Calculated properties

* trigonal CaGeSeO6 in P312, trigonal: HSE06 CBM effective mass 0.54 m_0
* alpha-quartz germanium dioxide in P3121, trigonal, molybdenum-on-germanium substitution (MoGe), substituted fraction x = 1/9: HSE06 computed largest gap near EF 3.173 eV, computed HOMO-LUMO gap 2.141 eV, total magnetization of the cell 2 μ_B; vs measured: undoped GeO2 (hexagonal, quartz type, P3121): band gap = 6.6 eV